Computed values

Crystal	Space group	System	Functional	Remark	Result
V–Hf pair (neutral atoms, isolated)	-	lowest-energy electronic solution found, head-on encounter, energy as ECM	scalar-relativistic Hartree-Fock	not checked against measurements; lacks spin-orbit coupling, which matters here	r_min at 10 eV 1.613 angstrom; r_min at 30 eV 1.333 angstrom; r_min at 100 eV 1.061 angstrom
bond-breaking step that turns adsorbed CH3 into adsorbed CH2 plus hydrogen adatom on Co/Si-terminated CoSi(100)	-	-	optB88-vdW//rev-vdW-DF2	the same calculation in rev-vdW-DF2 missed its lab check	forward activation barrier from the adsorbed reactant 0.53 eV
hexagonal titanium silicide Ti5Si3	P6_3/mcm, #193	cobalt interstitial (Co_i)	PBEsol on r2SCAN geometries	not checked against measurements	solution energy of Co relative to bulk Co 0.35 eV
H2S on the (101) surface of α-cristobalite SiO2 carrying 4.9 Si–CH3 groups per nm²	-	coverage 0.61 × 10¹⁴ cm⁻², molecular state	rev-vdW-DF2//r2SCAN+rVV10	not checked against measurements	binding energy to the surface (negative if bound) -0.21 eV
gas-phase reaction Si(CH3)2(N(CH3)2)2 + Si(OCH3)(OSiH3)3 → Si(CH3)2(OCH3)(N(CH3)2) + Si(OSiH3)3(N(CH3)2)	-	second reactant: a molecular model of a methoxy group; surface modeled: silica	transition-state theory with Eckart tunneling on PW6B95-D3(BJ)//ωB97X-D3(BJ)	not checked against measurements; part of the path wasn't followed, so the barrier may be higher	log10 of the bimolecular rate constant in cm³/(molecule·s) at 100 °C (high-pressure limit) -29.8; log10 of the bimolecular rate constant in cm³/(molecule·s) at 200 °C (high-pressure limit) -27.6; log10 of the bimolecular rate constant in cm³/(molecule·s) at 300 °C (high-pressure limit) -26.1; log10 of the bimolecular rate constant in cm³/(molecule·s) at 400 °C (high-pressure limit) -25.0
a 3-layer stack of WS2 in AbA BcB CbC stacking	-	sites lettered from the bottom, anions in capitals	rev-vdW-DF2	not checked against measurements	theoretical VBM–CBM gap 1.20 eV
bare Cu(111)	-	N atom (in C2H6N; bonded to 2 C, and to 2 Cu of the surface) of the adsorbed product of the step Ti(NMe2)4 → Ti(NMe2)3* + NMe2*, coverage 1.14 per nm²	r2SCAN ΔSCF on r2SCAN+rVV10 geometries	not checked against measurements; the product may have lower forms	N 1s BE shift vs. N bonded to 2 C and Ti in Ti(NMe2)4(g) (adsorbate-free surface WF added) -0.25 eV; initial-state part of the N 1s shift (relative to N bonded to 2 C and Ti in gaseous Ti(NMe2)4, after adding the adsorbate-free surface's work function) 2.12 eV; final-state (screening) part of the N 1s shift (relative to N bonded to 2 C and Ti in gaseous Ti(NMe2)4, after adding the adsorbate-free surface's work function) -2.37 eV
free-standing (110) slab of tetragonal (P42/nmc) Hf0.5Zr0.5O2 with 6 cation layers	-	indexing cell: 3.6 × 3.6 × 5.2 Å, cation order: alternating Hf/Zr planes, HCl coverage: 2 per 26 Å² cell on each face	r2SCAN on r2SCAN+rVV10 geometries	not checked against measurements; it may have no barrier to the lower form; only metastable	E_surf (mean of both faces, relative to the crystal and free HCl at 0 K) 0.00 J/m2; total energy referenced to the bulk monoclinic (P21/c) crystal and isolated HCl molecules at T = 0 K 115.1 meV per cation; [E(slab + n HCl) − E(bare slab) − n E(HCl)]/n -1.568 eV
Ge–Sr pair (neutral atoms, isolated)	-	interaction energy as a fraction of the bare internuclear repulsion, lowest state identified	scalar-relativistic r2SCAN	not checked against measurements	V(r)/[Z₁Z₂e²/(4πε₀r)] at a separation of 0.7 Å 0.0240; V(r)/[Z₁Z₂e²/(4πε₀r)] at a separation of 0.8 Å 0.0164; V(r)/[Z₁Z₂e²/(4πε₀r)] at a separation of 0.9 Å 0.0116; V(r)/[Z₁Z₂e²/(4πε₀r)] at a separation of 1 Å 0.00845; V(r)/[Z₁Z₂e²/(4πε₀r)] at a separation of 1.1 Å 0.00619; V(r)/[Z₁Z₂e²/(4πε₀r)] at a separation of 1.2 Å 0.00452
planar-constrained hexagonal h-AlN with 12.5% of the cations replaced by Mg and 12.5% by Si	-	zero external stress, random alloy modelled by one Al36Mg6Si6N48 SQS	r2SCAN+rVV10	-	effective coordination number around N 4.5; d_mean(N), bond length 1.934 angstrom
gaseous VPhCl3	-	-	ωB97M-V//PBE0-D3(BJ)	-	ground-state spin multiplicity (2S+1) 2
a free-standing (100) film of 6 cation layers cut from rock salt (Fm-3m) AlN	-	bare	HSE06 on r2SCAN+rVV10 geometries	not checked against measurements; the k-mesh can miss a band edge	IP (average of both sides) 5.37 eV; average electron affinity (EA) of the top and bottom surfaces 1.00 eV; theoretical VBM–CBM gap (counting any surface states) 4.36 eV
the (22-41) twin boundary in WC-type MoP	-	-	r2SCAN	not checked against measurements	γGB 1.886 J/m2; Vxs/A 0.34 angstrom
cubic Nb	Im-3m, #229	stretched along [110], otherwise unconstrained	r2SCAN	the structure may change to another form before the highest stress; past the first instability in r2SCAN	dilatation at 45% applied strain in tension 23.9 %
polar orthorhombic HfO2 (space group Pca2₁)	-	(101) film, equibiaxial strain 0%, single domain, long axis labelled 1, polarization axis labelled 3 with its sense taken from the fluorite parent	PBEsol	not checked against measurements	elastic stiffness coefficient c11 (Voigt notation) 395 GPa; elastic stiffness coefficient c22 (Voigt notation) 400 GPa; elastic stiffness coefficient c33 (Voigt notation) 390 GPa; elastic stiffness coefficient c23 (Voigt notation) 132 GPa; elastic stiffness coefficient c13 (Voigt notation) 120 GPa; elastic stiffness coefficient c12 (Voigt notation) 155 GPa
an adlayer of chd on Ir(211)	-	1.82 nm² cell, chd: 1,3-cyclohexadiene	r2SCAN+rVV10//rev-vdW-DF2	not checked against measurements; a forced packing, past saturation	average chemisorption or physisorption energy per adsorbate at 4.4 per nm², negative if bound -1.34 eV